Computed values

compound & theory & remark & Allen–Feldman (AF) thermal conductivity at T = 300 K [W/m-K] & D_th at 300 K [mm²/s] \\
\hline
melt-quenched amorphous SiCNH (atomic ratio Si:C:N:H = 33:11:28:28, 2.725 g/cm3) & r²SCAN+rVV10 & a learned potential made the glass; this method failed its lab check; its conductivities tend to be low & 1.13 & 0.523 \\
amorphous La31Ge27Ti27Ta15 oxide & r²SCAN+rVV10 & a learned potential made the glass; this method failed its lab check; its conductivities tend to be low & 0.710 & 0.309 \\
amorphous Si45Y35B20 oxide & r²SCAN+rVV10 & a learned potential made the glass; this method failed its lab check; its conductivities tend to be low & 0.718 & 0.345 \\
amorphous Ge10Se57S33 & r²SCAN+rVV10 & a learned potential made the glass; this method failed its lab check; its conductivities tend to be low & 0.127 & 0.0976 \\
melt-quenched amorphous silicon strontium oxynitride (Si0.84Sr0.16O0.349N0.994) & r²SCAN+rVV10 & a learned potential made the glass; this method failed its lab check; its conductivities tend to be low & 0.946 & 0.488 \\
melt-quenched amorphous Ti0.51Al0.31Nb0.18O1.94 & r²SCAN+rVV10 & a learned potential made the glass; this method failed its lab check; its conductivities tend to be low & 1.13 & 0.450 \\
amorphous Si80Ca20 oxynitride with 52% N & r²SCAN+rVV10 & a learned potential made the glass; this method failed its lab check; its conductivities tend to be low & 1.02 & 0.508 \\
melt-quenched amorphous Si0.65B0.35O1.82 & r²SCAN+rVV10 & a learned potential made the glass; this method failed its lab check; its conductivities tend to be low & 0.812 & 0.506 \\
amorphous La50Hf40Pb10 oxide & r²SCAN+rVV10 & a learned potential made the glass; this method failed its lab check; its conductivities tend to be low & 0.704 & 0.318 \\
non-crystalline C-H-Si (34 at.% H and 31 at.% Si, balance C, mass density 2.326 g cm⁻³) & r²SCAN+rVV10 & a learned potential made the glass; this method failed its lab check; its conductivities tend to be low & 0.951 & 0.475 \\
amorphous Si23Ge14Se63 & r²SCAN+rVV10 & a learned potential made the glass; this method failed its lab check; its conductivities tend to be low & 0.157 & 0.128 \\
melt-quenched amorphous Si-N (24 at.% N, balance Si, 2.463 g/cm3) & r²SCAN+rVV10 & a learned potential made the glass; this method failed its lab check; its conductivities tend to be low & 0.814 & 0.460 \\
melt-quenched amorphous As0.35Se0.34Sb0.31 & r²SCAN+rVV10 & a learned potential made the glass; this method failed its lab check; its conductivities tend to be low & 0.156 & 0.113 \\
melt-quenched amorphous SiZrOx (Si:Zr = 76:24) & r²SCAN+rVV10 & a learned potential made the glass; the cells have voids; this method failed its lab check; its conductivities tend to be low & 0.744 & 0.418 \\
amorphous Hf70Al25Si5 oxynitride with 50% N & r²SCAN+rVV10 & a learned potential made the glass; this method failed its lab check; its conductivities tend to be low & 0.757 & 0.317 \\
melt-quenched amorphous Se0.76In0.18Sb0.06 & r²SCAN+rVV10 & a learned potential made the glass; this method failed its lab check; its conductivities tend to be low & 0.169 & 0.124 \\